Calculated properties

atomic Br on m-ZrO₂(-111) with 4.5 bridging OH per nm² (hydroxylated surface), θ = 0.75 nm⁻² by r2SCAN+rVV10 → shortest bond length between an Br atom of the adsorbate and an Zr atom of the surface 2.83 Å, shortest H-bond distance r(H···Br), surface O-H donor 2.50 Å